{"formula": "Ni4PtGa", "sg": "Imma", "xc": "r2SCAN", "Ni 3d orbital occupancy per atom": 8.8, "occupied Ni 3d band center relative to the Fermi level [eV]": -2.00, "Pt 5d orbital occupancy per atom": 9.0, "occupied Pt 5d band center relative to the Fermi level [eV]": -3.97, "Ga 4s orbital occupancy per atom": 1.2, "occupied Ga 4s band center relative to the Fermi level [eV]": -7.51}
{"formula": "Sb3TeSe6", "sg": "P2_1/m", "xc": "r²SCAN+rVV10", "Se 4p orbital occupancy per atom": 4.4, "occupied Se 4p band center relative to the Fermi level [eV]": -3.44}
{"formula": "Zr3CoRh2", "sg": "Cmmm", "xc": "r2SCAN", "Zr 4d orbital occupancy per atom": 3.0, "occupied Zr 4d band center relative to the Fermi level [eV]": -2.74, "Co 3d orbital occupancy per atom": 7.7, "occupied Co 3d band center relative to the Fermi level [eV]": -2.52, "Rh 4d orbital occupancy per atom": 8.3, "occupied Rh 4d band center relative to the Fermi level [eV]": -3.27}
{"formula": "monoclinic Sm2O3", "xc": "r2SCAN", "Sm 5d orbital occupancy per atom": 1.2, "centroid of the occupied Sm 5d PDOS (E_VBM = 0) [eV]": -1.99, "O 2p orbital occupancy per atom": 4.9, "centroid of the occupied O 2p PDOS (E_VBM = 0) [eV]": -1.38}
{"formula": "PdAu5In2", "sg": "Pbam", "xc": "r2SCAN", "In 5p orbital occupancy per atom": 2.3, "occupied In 5p band center relative to the Fermi level [eV]": -4.29}
{"formula": "EuNpO4", "sg": "R-3m", "xc": "r²SCAN+U", "Np 5f orbital occupancy per atom": 3.5, "occupied Np 5f band center relative to the Fermi level [eV]": -1.87, "O 2p orbital occupancy per atom": 4.6, "occupied O 2p band center relative to the Fermi level [eV]": -3.23}
{"formula": "Sc3PdZn2", "sg": "P-3m1", "xc": "r2SCAN", "Sc 3d orbital occupancy per atom": 2.0, "occupied Sc 3d band center relative to the Fermi level [eV]": -1.85, "Pd 4d orbital occupancy per atom": 9.3, "occupied Pd 4d band center relative to the Fermi level [eV]": -3.63, "Zn 3d orbital occupancy per atom": 9.9, "occupied Zn 3d band center relative to the Fermi level [eV]": -7.35}
{"formula": "Y10RuAl3", "sg": "P6_3/mmc", "xc": "r2SCAN", "Y 4d orbital occupancy per atom": 2.0, "occupied Y 4d band center relative to the Fermi level [eV]": -1.32, "Ru 4d orbital occupancy per atom": 7.5, "occupied Ru 4d band center relative to the Fermi level [eV]": -2.23, "Al 3p orbital occupancy per atom": 2.4, "occupied Al 3p band center relative to the Fermi level [eV]": -1.86}
{"formula": "Ba2PtInO6", "sg": "R-3m", "xc": "r2SCAN", "Ba 5p orbital occupancy per atom": 5.9, "occupied Ba 5p band center relative to the Fermi level [eV]": -11.37, "Pt 5d orbital occupancy per atom": 7.3, "occupied Pt 5d band center relative to the Fermi level [eV]": -4.42, "In 5s orbital occupancy per atom": 0.5, "occupied In 5s band center relative to the Fermi level [eV]": -5.77}
{"formula": "Sc3Au", "sg": "Pnma", "xc": "r2SCAN", "Sc 3d orbital occupancy per atom": 1.9, "occupied Sc 3d band center relative to the Fermi level [eV]": -1.31, "Au 5d orbital occupancy per atom": 9.5, "occupied Au 5d band center relative to the Fermi level [eV]": -5.24}
{"formula": "Sc6MnBi2", "sg": "P-62m", "xc": "r2SCAN", "Bi 6p orbital occupancy per atom": 4.1, "occupied Bi 6p band center relative to the Fermi level [eV]": -3.34}
{"formula": "CaLaTe2", "sg": "P6_3/mmc", "xc": "r²SCAN+rVV10", "La 5d orbital occupancy per atom": 2.2, "La 4f orbital occupancy per atom": 0.2, "occupied La 4f band center relative to the Fermi level [eV]": -2.42, "Te 5s orbital occupancy per atom": 1.7, "occupied Te 5s band center relative to the Fermi level [eV]": -12.00, "Te 5p orbital occupancy per atom": 4.9}
{"formula": "Tl2AcReO6", "sg": "C2/m", "xc": "r2SCAN", "Ac 5f orbital occupancy per atom": 0.5, "centroid of the occupied Ac 5f PDOS (E_VBM = 0) [eV]": -2.75, "Re 5d orbital occupancy per atom": 3.8, "centroid of the occupied Re 5d PDOS (E_VBM = 0) [eV]": -5.18, "O 2p orbital occupancy per atom": 4.7, "centroid of the occupied O 2p PDOS (E_VBM = 0) [eV]": -2.51}
{"formula": "Sc8As3NS3", "sg": "R-3m", "xc": "r2SCAN", "N 2p orbital occupancy per atom": 4.3, "occupied N 2p band center relative to the Fermi level [eV]": -4.30, "S 3p orbital occupancy per atom": 4.8, "occupied S 3p band center relative to the Fermi level [eV]": -5.36}
{"formula": "Rh3Al", "sg": "I4/mmm", "xc": "r2SCAN", "Rh 4d orbital occupancy per atom": 8.3, "occupied Rh 4d band center relative to the Fermi level [eV]": -3.03, "Al 3p orbital occupancy per atom": 2.1, "occupied Al 3p band center relative to the Fermi level [eV]": -4.12}
{"formula": "L12 HfPt3", "sg": "Pm-3m", "xc": "r2SCAN", "Hf 5d orbital occupancy per atom": 2.9, "occupied Hf 5d band center relative to the Fermi level [eV]": -4.75, "Pt 5d orbital occupancy per atom": 8.9, "occupied Pt 5d band center relative to the Fermi level [eV]": -4.46}